Within harmonic transition-state theory on optB88-vdW//rev-vdW-DF2, *CH3CH2CH2CH2 → *CH3CH2CH2CH + *H over Ru(10-11) (remark: the same calculation in rev-vdW-DF2 missed its lab check on barriers) is found to have a log10 of the rate constant of the forward reaction in s⁻¹ at 200 °C of 10.3, a log10 of the rate constant of the forward reaction in s⁻¹ at 300 °C of 10.8, a log10 of the rate constant of the forward reaction in s⁻¹ at 400 °C of 11.2 and a log10 of the reverse rate coefficient in s⁻¹ per surface site at 300 °C, for unit coverages of the reacting species of 6.3.
Within harmonic transition-state theory on r2SCAN+rVV10//rev-vdW-DF2, MoF6* dissociation to MoF5* + F* on NH/Mo(110) with 5.3 NH species/nm² (slab area 1.12 × 10⁻¹⁴ cm² per cell) (remark: the same calculation in rev-vdW-DF2 missed its lab check on clean surfaces' barriers; the layer rearranges into a higher form than its reference, and a lower one may exist; DFT didn't follow the whole path; the saddle is mainly another motion than the bond's breaking; may be too fast, as any rise to the separated fragments isn't counted) is found to have a log10 of the rate constant of the forward reaction in s⁻¹ at 200 °C of 12.1, a log10 of the rate constant of the forward reaction in s⁻¹ at 300 °C of 12.2 and a log10 of the rate constant of the forward reaction in s⁻¹ at 400 °C of 12.2.
Within harmonic transition-state theory on RPBE//rev-vdW-DF2, Rh(111): cyclo[CH2CHCHCHCH2CHCHCH]* → cyclo[CCHCH2CHCHCHCH2CH]* + H* is found to have a log10 of the rate constant of the forward reaction in s⁻¹ at 200 °C of 7.9, a log10 of the rate constant of the forward reaction in s⁻¹ at 300 °C of 8.8, a log10 of the rate constant of the forward reaction in s⁻¹ at 400 °C of 9.5 and a log10 of the reverse rate coefficient in s⁻¹ per surface site at 300 °C, for unit coverages of the reacting species of 8.6.